First-principles data

With r²SCAN, we obtain for RuP3O9 [#2] an elastic constant (C11) of 74.3 GPa, an elastic constant (C12) of 9.2 GPa, an elastic constant (C13) of 18.2 GPa, an elastic constant (C22) of 49.5 GPa, an elastic constant (C23) of 3.3 GPa and an elastic constant (C33) of 73.3 GPa.
With r²SCAN, we obtain for Ba2Ni5Ge4 [C2/m] an elastic constant (C44) of 41.2 GPa, an elastic constant (C55) of 26.7 GPa, an elastic constant (C66) of 16.0 GPa, an elastic constant (C15) of -4.3 GPa, an elastic constant (C25) of -13.1 GPa and an elastic constant (C35) of 6.8 GPa.
Calculations on LaGaOSe2 [#29] with r²SCAN yield an elastic constant (C44) of 32.8 GPa, an elastic constant (C55) of 31.1 GPa and an elastic constant (C66) of 32.6 GPa.
Calculations on MnSbSe4 [#10] with r2SCAN+rVV10 yield an elastic constant (C46) of -5.4 GPa.
With r²SCAN, we obtain for AgRuSbO6 [#15] an elastic constant (C44) of 27.0 GPa, an elastic constant (C55) of 29.2 GPa, an elastic constant (C66) of 55.1 GPa, an elastic constant (C15) of 23.7 GPa, an elastic constant (C25) of 5.8 GPa and an elastic constant (C35) of 22.9 GPa.
Calculations on CoPd2Te2 [#72] with r²SCAN yield an elastic constant (C44) of 46.7 GPa, an elastic constant (C55) of 23.6 GPa and an elastic constant (C66) of 51.3 GPa.
With r²SCAN, we obtain for WMoFeB2 [#44] an elastic constant (C44) of 156 GPa, an elastic constant (C55) of 256 GPa and an elastic constant (C66) of 232 GPa.
With r²SCAN, we obtain for ScTiIrCu [#216] an elastic constant (C11) of 191 GPa, an elastic constant (C12) of 142 GPa and an elastic constant (C44) of 55.9 GPa.
With r²SCAN, we obtain for Ti5Pt6Zn [#71] an elastic constant (C11) of 277 GPa, an elastic constant (C12) of 161 GPa, an elastic constant (C13) of 178 GPa, an elastic constant (C22) of 315 GPa, an elastic constant (C23) of 160 GPa and an elastic constant (C33) of 276 GPa.
With r²SCAN, we obtain for Mg6RhAu5 [#65] an elastic constant (C11) of 166 GPa, an elastic constant (C12) of 39.8 GPa, an elastic constant (C13) of 88.7 GPa, an elastic constant (C22) of 159 GPa, an elastic constant (C23) of 88.2 GPa and an elastic constant (C33) of 119 GPa.
With r2SCAN+U, we obtain for MnFe2Ti3(PO4)6 [P1] an elastic constant (C45) of -2.7 GPa, an elastic constant (C46) of -6.0 GPa and an elastic constant (C56) of 0.1 GPa.
With r²SCAN, we obtain for Ba4AlNbO8 [#65] an elastic constant (C44) of 43.2 GPa, an elastic constant (C55) of 47.5 GPa and an elastic constant (C66) of 42.1 GPa.
Calculations on BaPdWO6 [P312] with r²SCAN yield an elastic constant (C11) of 186 GPa, an elastic constant (C12) of 98.6 GPa, an elastic constant (C13) of 61.8 GPa, an elastic constant (C33) of 107 GPa, an elastic constant (C44) of 33.6 GPa and an elastic constant (C15) of -14.2 GPa.
With r²SCAN, we obtain for CaAg4Al8Si [#99] an elastic constant (C11) of 129 GPa, an elastic constant (C12) of 53.2 GPa, an elastic constant (C13) of 72.6 GPa, an elastic constant (C33) of 125 GPa, an elastic constant (C44) of 47.1 GPa and an elastic constant (C66) of 29.5 GPa.
With r²SCAN, we obtain for KCuPO4·H2O [P21/c] an elastic constant (C44) of 25.8 GPa, an elastic constant (C55) of 14.5 GPa, an elastic constant (C66) of 16.2 GPa, an elastic constant (C15) of 10.5 GPa, an elastic constant (C25) of 7.2 GPa and an elastic constant (C35) of 7.9 GPa.
With r²SCAN, we obtain for CaPtSi [P213] an elastic constant (C11) of 109 GPa, an elastic constant (C12) of 83.2 GPa and an elastic constant (C44) of 34.5 GPa.